Computed values

DFT (PBEsol) predicts that MnAuNiGe [#216] has a near-Fermi-level density of states (DOS, window half-width ≈ 0.2 eV) of 0.585 states/eV per atom, a mean carrier speed at the Fermi energy of 4.799 10⁵ m/s, a spin polarization near the Fermi level of -11.33 % and a highest spin moment of any atom of 3.642 μB.
DFT (PBE) predicts that Co₄NiIrCu₂ [#10] has a near-Fermi-level density of states (DOS, window half-width ≈ 0.2 eV) of 1.178 states/eV per atom, a spin polarization near the Fermi level of -59.19 % and a highest spin moment of any atom of 1.768 μB.
TPSS gives B20 NiSi [#198] a near-Fermi-level density of states (DOS, window half-width ≈ 0.2 eV) of 0.335 states/eV per atom.
DFT (PBE) gives Hf₃ZrC₂N₂ [#99] (constrained to the Hf₃TiC₂N₂ lattice) a near-Fermi-level density of states (DOS, window half-width ≈ 0.2 eV) of 0.197 states/eV per atom.
DFT (PBEsol) gives C15 ZrZn₂ [#227] a near-Fermi-level density of states (DOS, window half-width ≈ 0.2 eV) of 1.234 states/eV per atom, a G_VRH of 58.37 GPa, an E_Hill of 150.2 GPa, a single-crystal elastic constant C11 of 194.2 GPa, a single-crystal elastic constant C12 of 78.87 GPa and a single-crystal elastic constant C44 of 58.83 GPa.
WC gives ordered PdGe₀.₅Si₀.₅ [#123] a near-Fermi-level density of states (DOS, window half-width ≈ 0.2 eV) of 0.500 states/eV per atom and a mean carrier speed at the Fermi energy of 6.351 10⁵ m/s.
DFT (PBEsol) predicts that TiTaNb₂Rh₄ [#38] has a near-Fermi-level density of states (DOS, window half-width ≈ 0.2 eV) of 0.471 states/eV per atom.
PW91 gives TaMoC₂ [#123] a near-Fermi-level density of states (DOS, window half-width ≈ 0.2 eV) of 0.477 states/eV per atom and a mean carrier speed at the Fermi energy of 6.654 10⁵ m/s.